According to r²SCAN, tetragonal ScZrRuGa (space group P4mm) has a cell volume per atom of 18 A^3/atom. According to r²SCAN, orthorhombic HoMoC2 (space group Pnma) has a mean Bader atomic volume of holmium of 13.4 Å^3, a mean Bader atomic volume of molybdenum of 12.5 Å^3 and a mean Bader atomic volume of carbon of 12.7 Å^3. At the r²SCAN level, orthorhombic URhGe (space group Pnma) shows a uranium 6d density of states at the Fermi energy per eV per uranium atom of 0.26, a uranium 5f density of states at the Fermi energy per eV per uranium atom of 1.22, a rhodium 4d density of states at the Fermi energy per eV per rhodium atom of 0.33, a germanium 4s density of states at the Fermi energy per eV per germanium atom of 0.015 and a germanium 4p density of states at the Fermi energy per eV per germanium atom of 0.29. At the r²SCAN level, hexagonal Sc4SnGeC2 (space group P-6m2) shows an ε2^inter(3 eV) of 9.6 and an ε2^inter(5 eV) of 7.3. At the r2SCAN+U+rVV10 shifted to the HSE06 gap level, CsNiRuBr6 (space group P312) shows a static index of refraction (electronic only) of 1.95, an ε∞ of 3.82, a 589 nm refractive index of 2.11, a birefringence in the long-wavelength limit of 0.108, an optical birefringence at 589 nm of 0.240 and a direct absorption onset at α = 1 μm⁻¹ of 2.07 eV. According to r2SCAN+rVV10, triclinic C10H15N5O2 (space group P-1) has a CBM effective mass of 16.00 m₀. At the r²SCAN level, orthorhombic La3Pt2Sn3 (space group Cmcm) shows an electronic density of states N(EF) with SO coupling of 0.33 per eV per atom. At the r2SCAN+rVV10 shifted to the HSE06 gap level, BiSbO3 (space group Pnnm) shows a direct absorption onset at α = 1 μm⁻¹ of 3.83 eV, a calculated optical absorption onset relative to Eg of 0.02 eV, a direct absorption onset at α = 10 μm⁻¹ of 4.02 eV, an α at 589 nm (direct transitions only) of 0.00 per μm and an ideal PCE at 0.5 μm absorber thickness (direct transitions only) of 0.2 %. According to r²SCAN, hexagonal Zr6CoSi2 (space group P-62m) has a compression modulus of 126 GPa. At the r²SCAN level, orthorhombic AgAuZn14 (space group Amm2) shows an average Bader charge of Ag of -0.23 e, an average Bader charge of Au of -0.80 e and an average Bader charge of Zn of 0.07 e. At the r2SCAN shifted to the HSE06 gap level, rhombohedral PbHgTc2O8 (space group R-3m) shows a static index of refraction (electronic only) of 2.25, an ε∞ of 5.05, a 589 nm refractive index of 2.44, a birefringence in the long-wavelength limit of 0.110, an optical birefringence at 589 nm of 0.587 and a direct absorption onset at α = 1 μm⁻¹ of 1.36 eV. At the r2SCAN+SOC level, triclinic NaLi2BP2O8 (space group P-1) shows a valence-band spin splitting of 0.00 meV, a k-linear spin-splitting coefficient of the valence band of 0.00 eV Å, a SOC-induced conduction-band spin splitting of 0.00 meV and a spin-splitting coefficient α for conduction electrons of 0.00 eV Å.